Q: What does r2SCAN meta-GGA give for Hg1 Mg4 Pb1 Se4 Te2 (Cm)?
A: The mean bond length at the Pb site for 5-fold coordination is 3.219 angstrom and the mean bond length at the Hg site for 5-fold coordination is 3.094 angstrom.

Q: What does r2SCAN meta-GGA give for Pd7SnPb7 (Pm)?
A: The mean bond length at the Pb site for 5-fold coordination is 2.869 angstrom.

Task: estimate the r2SCAN meta-GGA result for Ga3 Ge1 Pb2 Sr3 Zn6 (Fmm2).
Answer: mean bond length at the Pb site for 5-fold coordination 2.802 angstrom

Task: estimate the r2SCAN meta-GGA result for Ga3 Ge2 Pb1 Sr3 Zn6 (Fmm2).
Answer: mean bond length at the Pb site for 5-fold coordination 2.807 angstrom